Computed values

the abstraction Ga(CH3)3(g) + Br(g) → Ga(CH2)(CH3)2(g) + HBr(g) was studied in CCSD(T)//ωB97X-D3(BJ), where its reaction enthalpy at 298 K equals 48.2 kJ/mol.
the reaction SiBr3CH3* → SiBr2CH3* + Br* on Si-terminated ZrSi2(021) (axes c < a < b) was studied in RPBE//rev-vdW-DF2 (remark: the saddle is mainly another motion than the bond's breaking; the reactant is unbound in this method, so this means little), where its activation barrier from the adsorbed reactant equals 0.51 eV.
Within HSE06-D3(BJ)//r²SCAN+rVV10 with a ωB97M-V cluster correction, the etch step H(g) → H (on the site's neighbour Si), with none of the surface's bonds parted (the first reaction of H• near the Si-Si back bond of (*Si)2SiCl2; once the site has reacted with 1 Cl2) on Si0.5Ge0.5(100)-2×1 with one Cl saturating the dangling bond of each dimer atom (near the site: one Si that starts bonded to Si at 2.33, Si at 2.35, Si at 2.35 and Ge at 2.41 Å, 1.22 nm² cell) (remark: r2SCAN+rVV10 missed its lab check on barriers; another bond may react more easily; includes the strain of a crowded layer; one random arrangement of the alloy; semilocal DFT tends to lower or remove radicals' barriers; the saddle may be that of another motion) is found to have an activation barrier (from the adsorbed state) of 0.18 eV, a transition-state energy (relative to the separated reactants) of 0.15 eV and an overall barrier (largest rise from any state to a later one) of 0.18 eV.
Within PBEsol on HSE06 geometries, C on Al's site next to Zn on Al's site in alpha-Al2O3 (R-3c) (charge +2, spin 1, about C1 symmetry, nucleus: C with 3 O at 1.28 to 1.30 Å, part of the defect, 2.81 Å from the atom with the most spin) is found to have an isotropic ¹³C hyperfine coupling a of -0.21 MHz, an axial ¹³C hyperfine coupling b (A∥ = a + 2b) of 0.35 MHz and a net spin on the atom (in its Voronoi cell) of 0.000 electrons.